{"compound": "(100)-oriented Hf3O3N2 surface", "space_group": "No. 63", "system": "outermost layer Hf3O3N2, subsurface Hf3O3N2", "method": "r2SCAN meta-GGA", "calculated gap at face [eV]": 3.32}